According to r2SCAN, an Ir-for-Hf substitution in m-hafnium oxide (charge -1) (remark: such values missed their lab check) has an initial-state O 1s core-level binding energy shift relative to the pristine crystal for an atom 2.9 Å from the defect center of -0.93 eV, an initial-state O 1s core-level binding energy shift relative to the pristine crystal for an atom 3.4 Å from the defect center of -0.15 eV, an initial-state O 1s core-level binding energy shift relative to the pristine crystal for an atom 3.6 Å from the defect center of -0.17 eV, an initial-state O 1s core-level binding energy shift relative to the pristine crystal for an atom 5.3 Å from the defect center of -0.30 eV and an initial-state O 1s core-level binding energy shift relative to the pristine crystal for an atom 5.5 Å from the defect center of -0.27 eV. At the r2SCAN level, a S-for-O substitution neighboring an Al-for-Si substitution in α-quartz silica (charge +1) (remark: such values missed their lab check) shows an initial-state O 1s core-level binding energy shift relative to the pristine crystal for an atom 1.1 Å from the defect center of 3.23 eV, an initial-state O 1s core-level binding energy shift relative to the pristine crystal for an atom 1.9 Å from the defect center of -0.01 eV, an initial-state O 1s core-level binding energy shift relative to the pristine crystal for an atom 2.1 Å from the defect center of 0.02 eV, an initial-state Si 2p core-level binding energy shift relative to the pristine crystal for an atom 2.8 Å from the defect center of 1.50 eV, an initial-state Si 2p core-level binding energy shift relative to the pristine crystal for an atom 3.0 Å from the defect center of 1.06 eV and an initial-state Si 2p core-level binding energy shift relative to the pristine crystal for an atom 3.1 Å from the defect center of 0.44 eV. At the r2SCAN level, a H interstitial defect neighboring an Ag-for-Zn substitution in zinc oxide (charge 0) (remark: such values missed their lab check) shows an initial-state O 1s core-level binding energy shift relative to the pristine crystal for an atom 2.0 Å from the defect center of 1.23 eV, an initial-state O 1s BE shift vs. the perfect crystal (avg. of 2 atoms, 2.4 Å from defect center) of -0.35 eV, an initial-state O 1s core-level binding energy shift relative to the pristine crystal for an atom 2.5 Å from the defect center of -0.28 eV, an initial-state O 1s core-level binding energy shift relative to the pristine crystal for an atom 3.2 Å from the defect center of 0.15 eV and an initial-state O 1s BE shift vs. the perfect crystal (avg. of 2 atoms, 4.0 Å from defect center) of 0.06 eV. According to r2SCAN, N on O's site next to a vacancy of O in monoclinic ZrO2 (space group P21/c) (charge +1, on the O site with 3 Zr at 2.05 to 2.16 Å and the O site with 4 Zr at 2.15 to 2.27 Å) (remark: such values missed their lab check) has an oxygen 1s initial-state core-level shift (CLS) in binding energy with respect to the pristine crystal, for the one atom with the lower value among 2 inequivalent types 2.7 Å from the center of the defect of 0.08 eV, an initial-state O 1s core-level shift (CLS, binding-energy scale) from pristine bulk for one atom in the shell 2.7 Å from the defect center, higher in value of the shell's 2 site classes of 0.16 eV, an oxygen 1s initial-state core-level shift (CLS) in binding energy with respect to the pristine crystal, for the one atom with the lower value among 2 inequivalent types 2.9 Å from the center of the defect of 0.09 eV, an initial-state ΔEB(O 1s) w.r.t. perfect crystal (avg. of 2 atoms at r = 2.9 Å from defect center, higher-valued of 2 site types at this r) of 0.38 eV, an oxygen 1s initial-state core-level shift (CLS) in binding energy with respect to the pristine crystal, for the one atom with the lower value among 2 inequivalent types 3.0 Å from the center of the defect of 0.17 eV and an initial-state O 1s core-level shift (CLS, binding-energy scale) from pristine bulk for one atom in the shell 3.0 Å from the defect center, higher in value of the shell's 2 site classes of 0.27 eV.